Calculations on WMo2S3Se3 (Cm) with PBE (remark: doubtful) yield an average electron effective mass of 0.63 m_e.

Calculations on Mg3ZnTe4 (P-43m) with RPBE yield an average electron effective mass of 0.17 m_e.

With PBE, we obtain for triclinic Zn3CdHg2S6 (P1) an average electron effective mass of 0.11 m_e.

Calculations on monoclinic Ge3Sn3N8 (C2) with r2SCAN yield an average electron effective mass of 0.15 m_e.

With vdW-DF-cx, we obtain for monoclinic Mo3SeS5 (Cm) (remark: doubtful) an average electron effective mass of 0.90 m_e.

With r2SCAN+D3(BJ), we obtain for a sheet of CaH2O2 (P-3m1) (1 layer) an average electron effective mass of 0.76 m_e.

Calculations on orthorhombic Cu2GaAlO4 (Pnnm) with PBE yield an average electron effective mass of 0.53 m_e.

Calculations on tetragonal K4Na2MnCl8 (I4/mmm) with PBEsol (remark: doubtful) yield an average electron effective mass of 8.48 m_e.

With PBEsol, we obtain for monoclinic Sc2AlB5N8 (Cm) an average electron effective mass of 0.90 m_e.

Calculations on monoclinic Ge8S4Te3Se (Cm) with rev-vdW-DF2 yield an average electron effective mass of 0.33 m_e.

Calculations on YF3 (Pm-3m) with r2SCAN yield an average electron effective mass of 0.66 m_e.

Calculations on a sheet of rhombohedral boron nitride (1 layer) with LDA yield an average electron effective mass of 0.92 m_e.

Calculations on rhombohedral K2O6BrCl (R3m) with PBEsol yield an average electron effective mass of 0.98 m_e.

Calculations on a sheet of GeAs with PBEsol (remark: doubtful) yield an average electron effective mass of 0.18 m_e.

Calculations on monoclinic Cd2ZnTe3 (Pm) with PBEsol+D3 yield an average electron effective mass of 0.07 m_e.

Calculations on monoclinic Mg4Cd3O7 (C2/m) with r2SCAN yield an average electron effective mass of 0.27 m_e.

With LDA, we obtain for a sheet of 2H-molybdenum(IV) telluride (P6_3/mmc) (3 layers) an average electron effective mass of 0.48 m_e.

With PBEsol, we obtain for tetragonal HfZrGe2O8 (P422) an average electron effective mass of 1.08 m_e.

With rSCAN, we obtain for monoclinic Sn2Ge6S3Se5 (Pm) an average electron effective mass of 0.28 m_e.

Calculations on a sheet of rhombohedral BiSbSeTe2 (R3m) (2 layers) with LDA yield an average electron effective mass of 0.09 m_e.

Calculations on TiSnP2N6 (Imm2) with PBEsol yield an average electron effective mass of 0.75 m_e.

Calculations on TiSnSi2O8 (P3m1) with PBEsol yield an average electron effective mass of 1.06 m_e.

With r2SCAN, we obtain for GaAl3Sb2As2 (Pm) an average electron effective mass of 0.12 m_e.

With PBE, we obtain for Sc2TaNbO8 (P2) an average electron effective mass of 1.94 m_e.

With PBEsol, we obtain for monoclinic CuAlW2O8 (C2/c) an average electron effective mass of 1.53 m_e.

With RPBE+D3, we obtain for CdZnCl4 (C2/m) an average electron effective mass of 0.40 m_e.

Calculations on triclinic SnGe2SiO8 (P-1) with PBEsol yield an average electron effective mass of 0.26 m_e.

Calculations on rhombohedral PbHgSe2 (R3m) with PBEsol+D3 yield an average electron effective mass of 0.37 m_e.

Calculations on MgCdSnGeO6 (R3) with PBEsol yield an average electron effective mass of 0.24 m_e.

With PBEsol, we obtain for trigonal YScAlN3 (P3m1) (remark: doubtful: the gap is so narrow that the bands may be inverted) an average electron effective mass of 0.27 m_e.

With GLLB-SC, we obtain for Ge4S2SeTe (Pm) (remark: doubtful) an average electron effective mass of 0.27 m_e.

Calculations on Cd2Zn2SeS3 (Fmm2) with PW91 yield an average electron effective mass of 0.13 m_e.